Calculated properties

At the optB88-vdW//rev-vdW-DF2 level, SiBr2CH3(ads) → SiBrCH3(ads) + Br(ads) on TiSi(210) (Si termination, b < c < a setting) (remark: not checked against measurements) shows a reaction energy (each species adsorbed separately) of -0.01 eV. According to rev-vdW-DF2//r2SCAN+rVV10, the reaction PH2* → PH* + H* (decomposition of an adsorbed fragment; the group's H moves to a surface Si atom that is two bonds from its site, and its P atom bonds to a surface Si atom that is bonded to its site) at the two atoms of one dimer (Si-PH2 and Si-H) on otherwise clean 2×1-reconstructed Si(001) with one P atom at the closest like top site that shares no bond with the site (2.36 nm² cell) (remark: not checked against measurements; a bare dimer is flat rather than buckled in some state) has a reaction energy (to the product, at the best site found) of -0.53 eV. According to optB88-vdW//rev-vdW-DF2, the elementary step *SiH4 + *Cl → *SiH3 + *HCl on the Si-terminated RhSi(011) surface (MnP structure, b < a < c) (remark: not checked against measurements) has a reaction energy (each species adsorbed separately) of 0.40 eV. According to optB88-vdW//rev-vdW-DF2, SiH3F_ad → SiH3_ad + F_ad on IrSi (011) (Si-terminated, axes b < a < c) (remark: not checked against measurements) has a reaction energy (each species adsorbed separately) of -1.50 eV. According to rev-vdW-DF2, the CH2C(CH)O* + O* → CHC(CH)O* + OH* step on the (10-15) surface of Ru (remark: not checked against measurements) has a reaction energy (each species adsorbed separately) of 0.43 eV. According to optB88-vdW//rev-vdW-DF2, the reaction NH2* → NH* + H* on Ni/Si-terminated NiSi(111) (remark: not checked against measurements) has a reaction energy (each species adsorbed separately) of -0.23 eV. According to rev-vdW-DF2, *Mo(NH2)F → *MoF + *NH2 on β-Mo2N(001) (Mo/N-terminated) (remark: this method puts whole depositions too far uphill) has a reaction energy (each species adsorbed separately) of 0.51 eV. According to r2SCAN+rVV10//rev-vdW-DF2, CH3C(CH3)N* + CH3* formation from (CH3)3CN* on the (10-11) plane of ε-TaN with a terminating N layer (remark: not checked against measurements) has a reaction energy (each species adsorbed separately) of -0.18 eV. At the optB88-vdW//rev-vdW-DF2 level, H abstraction from adsorbed SiH2OC(CH3)(CHC(CH3)(O)), giving SiHOC(CH3)(CHC(CH3)(O))* + H*, on Si-terminated CoSi2(111) (remark: not checked against measurements) shows a reaction energy (each species adsorbed separately) of -0.32 eV. According to optB88-vdW//rev-vdW-DF2, the reaction SiH2F* → SiHF* + H* on Si-terminated C54-TiSi2(111) (remark: not checked against measurements) has a reaction energy (each species adsorbed separately) of -0.26 eV. At the r2SCAN+rVV10 level, the reaction GeH4 → GeH3* + H* (with the H going to the surface's O, opening one of the surface's Si-O bonds) on amorphous SiO2 with a methylated surface, used as a model of SiOCH, having 2.8 Si-CH3 and 1.4 OH per square nanometer (1.45 nm² cell) (remark: not checked against measurements; one patch of a glass that a learned potential made; the slab may have a lower form) shows a reaction energy (from the separated reactants to the adsorbed products, with the surface annealed) of 0.42 eV. According to optB88-vdW//r2SCAN+rVV10, the reaction FC6H4NH2 → C6H5FN* + H* (by N-H scission) on clean Cu(111) surface (0.88 nm² cell) (remark: not checked against measurements) has a reaction energy (from the separated reactants to the adsorbed products, with the surface annealed) of -0.32 eV. At the ωB97M-V//r2SCAN+rVV10 level, the reaction Si-H* + Hf(NMe2)4 → Si-NMe2* + HfH(NMe2)3 (Hf(NMe2)4 = tetrakis(dimethylamido)hafnium) on 4H-SiC(0001), with one H on each top Si atom (0.98 nm² cell) (remark: not checked against measurements; on the hexagonally stacked one of this polytype's two terraces; the gaseous product is hardly bound there) shows a reaction energy (from the separated reactants to the adsorbed products) of 1.02 eV. According to RPBE//rev-vdW-DF2, the reaction Ru(cyclo[C(CHCH3)CHCHCHCH])* → Ru* + cyclo[C(CHCH3)CHCHCHCH]* on Al-terminated RuAl(100) precovered with 7.4 Al per nm² (1.07 nm² cell) (remark: this method puts whole depositions too far uphill; an adsorbed state may be short-lived) has a reaction energy (each species adsorbed separately) of 1.31 eV. According to RPBE//rev-vdW-DF2, the reaction MoO(Cp)* → MoO* + (Cp)* on Mo(321) (remark: this method puts whole depositions too far uphill) has a reaction energy (each species adsorbed separately) of -0.71 eV. According to r2SCAN+rVV10, the etch step (*Ge)(*Si)(*SiCl)SiCl → the surface without it + SiCl2(g) (SiCl2 leaving, with its neighbour's Cl; Ge in place of one of the site's Si neighbours) on Si(100)-(2×1):Cl with one Cl on each dimer atom (1.18 nm² cell) (remark: not checked against measurements; for the first to leave a perfect terrace) has a reaction energy (to the adsorbed products, before desorption) of 4.82 eV.